{"compound": "LaGa₂", "space_group": "P6/mmm", "system": "+1% uniaxial deformation along [11̄00]", "method": "GGA-PBEsol", "DOS near EF (about ±0.2 eV) [states/eV per atom]": 0.569, "average electron speed at the Fermi level [10⁵ m/s]": 4.422, "E_strained − E_unstrained [meV atom⁻¹]": 1.051, "uniaxial normal stress (compression negative) [GPa]": 1.469}